Computed values

* TiTaC2 (P4/mmm): PET-OMat-S (machine-learned potential) cell volume per atom 10.7 Å³ per atom
* rhodium (Rh), (111) surface, 15.3 Å film: DFT (PBEsol) surface energy per unit area 2.43 J m-2
* SnPtS3Se (Ima2), neutral S-on-Pt antisite defect, 24-atom cell, from the pure elements: DFT (PBEsol) ΔEf 2.46 eV
* InPbTe2 (P4/mmm): DFT (PBE) DOS near EF (about ±0.2 eV) 0.402 states/eV per atom, average band velocity magnitude at EF 5.668 10⁵ m/s